[optPBE-vdW] OsOF3 (Cmcm), sheet, 2 layers: work function Φ = 7.9 eV
[mBEEF] TiNb2Ga2 (P4/mbm), (100) surface, 13.6 Å film: work function Φ = 4.0 eV
[HSE06] Pt5PdCu6 (P2/m, monoclinic), (001) slab, thickness t = 6.5 Å: work function Φ = 5.3 eV
[r2SCAN] D022 NbAl3 (I4/mmm, tetragonal), (100) slab, thickness t = 3.8 Å: work function Φ = 4.2 eV
[r2SCAN] Ag3In2Sn2 (C2/m, monoclinic), (001) slab, thickness t = 9.6 Å: work function Φ = 4.3 eV
[GAM] AgCu2Al (P4mm, tetragonal), (110) slab, thickness t = 4.3 Å: work function Φ = 4.4 eV
[r2SCAN+SOC] MgAgSn (I4/mmm, tetragonal), (110) slab, thickness t = 4.5 Å (remark: doubtful): work function Φ = 4.0 eV
[r2SCAN] Nb2S (P4/nmm), (100) surface, 6.7 Å film: work function Φ = 4.1 eV
[PBEsol] CaSn4Se6, (100) film, about 9 Å thick (on the ordered crystal's own axes), with S for the outermost Se: work function Φ = 4.8 eV
[vdW-DF3-opt2] LaPdPb (P-62m, hexagonal), (10-10) slab, thickness t = 20.1 Å: work function Φ = 3.2 eV
[PBEsol] Pt2In3, (0001)-oriented film, roughly 11 Å in thickness, outermost In sites occupied by Zn: work function Φ = 4.7 eV
[r2SCAN] ScAuZnAl (F-43m, cubic), (110) slab, thickness t = 6.8 Å: work function Φ = 4.1 eV
[r2SCAN+SOC] Pd8SbSe2 (C2/m), (100) surface, 7.0 Å film: work function Φ = 4.7 eV
[r2SCAN+SOC] Zr3TaSe8, point defect P_Se (site 4 of 4) in a sheet, doped with 6.25% phosphorus: work function Φ = 5.1 eV
[PBEsol] ordered NiSe1.5S0.5, neutral point defect Ni_Se (site 3 of 3) in a sheet, supercell size: 36 atoms: work function Φ = 5.1 eV
[r2SCAN] IrCo (Pnma), (010) surface, 8.4 Å film: work function Φ = 5.2 eV
[N12] TaRh8 (I4/mmm, tetragonal), (110) slab, thickness t = 11.4 Å: work function Φ = 4.5 eV
[HSE06] Y5GeTe4, (001)-oriented film, slab thickness of about 9 Å: work function Φ = 2.9 eV
[optB88-vdW] ordered Hf0.5Zr0.5STe, point defect Bi_Te (next to 2 Hf and 1 Zr) in a sheet, doped with 12.5% bismuth: work function Φ = 5.2 eV
[PBEsol] Ti2Ta2NbRu5 (P4/mmm, tetragonal), (101) slab, thickness t = 12.0 Å: work function Φ = 3.9 eV
[r2SCAN+rVV10] CoNiCu3 (I4mm, tetragonal), (110) slab, thickness t = 3.5 Å: work function Φ = 4.8 eV
[r2SCAN+rVV10] NaBa2RuO6 (Fm-3m, cubic), (110) slab, thickness t = 8.7 Å: work function Φ = 4.8 eV
[r2SCAN] FeAuZn (P4/nmm, tetragonal), (110) slab, thickness t = 8.3 Å: work function Φ = 4.8 eV
[HSE06] Y6In5Ga (Cmmm, orthorhombic), (100) slab, thickness t = 7.8 Å: work function Φ = 3.8 eV
[PBEsol] Co3CuAl2 (P3m1), (11-20) surface, 5.2 Å film: work function Φ = 4.3 eV
[r2SCAN+rVV10] MgRuNiGa (F-43m, cubic), (110) slab, thickness t = 8.4 Å: work function Φ = 4.3 eV
[r2SCAN] B1 ZrN, (110) slab, thickness t = 9.7 Å: work function Φ = 2.6 eV; vs observed: ZrN (Fm-3m): work function 3.9 eV
[PBEsol] TiCo6Si6 (P6/mmm, hexagonal), (10-11) slab, thickness t = 7.3 Å: work function Φ = 5.1 eV
[r2SCAN] ordered Zr0.75Ti0.25S2, point defect P_S (next to 1 Ti and 2 Zr) in a sheet, 1 of 24 replaced: work function Φ = 6.6 eV
[optPBE-vdW] CaRuO3, (001)-oriented film, slab thickness of about 8 Å (remark: doubtful): work function Φ = 4.5 eV
[PBEsol] cubic Rb3Bi (Fm-3m), (110) surface, 9.5 Å film (remark: doubtful): work function Φ = 2.6 eV
[PBEsol] V5Se4 (I4/m), (101) surface, 9.2 Å film: work function Φ = 3.9 eV